{"formula": "stibnite S3Sb2", "case": "substitutional Ag impurity at the Sb site, 4c site, 6-fold coordinated by sulfur, average site–S distance 2.84 Å", "xc": "DD-RSH-CAM", "remark": "less sure for a partly filled d or f shell; a charge may not be stable", "(+/2+) charge transition level above the VBM [eV]": 0.12, "(+/2+) charge transition level below the CBM [eV]": 1.69, "(0/+) charge transition level above the VBM [eV]": 0.19, "(0/+) charge transition level below the CBM [eV]": 1.62}
{"formula": "beta-Ga2O3", "sg": "C2/m", "case": "Li on Ga's site next to a vacancy of O, on the Ga site with 4 O neighbours at a mean 1.84 Å and the O site with 3 Ga neighbours at a mean 1.91 Å, net spin 1 μB at charge +1 and 0 μB at charge 0", "xc": "HISS", "remark": "this method missed its lab check", "(0/+) charge transition level above the VBM [eV]": 1.59, "(0/+) charge transition level below the CBM [eV]": 3.80}
{"formula": "zinc-blende Si0.5Ge0.5", "case": "O in an interstitial position neighboring a missing Si atom, chemically ordered alloy, total spin moment of 1 μ_B in the -1 charge state and 0 μ_B in the -2 charge state", "xc": "HSE06", "remark": "the same atoms are lower as another defect", "(2-/-) charge transition level above the VBM [eV]": 0.86, "(2-/-) charge transition level below the CBM [eV]": 0.23}
{"formula": "diamond cubic Si", "sg": "No. 227", "case": "Ni in an interstitial position neighboring a substitutional Ga dopant, total spin moment of 1 μB in the 0 charge state and 0 μB in the -1 charge state", "xc": "HSE06", "(-/0) charge transition level above the VBM [eV]": 0.69, "(-/0) charge transition level below the CBM [eV]": 0.45}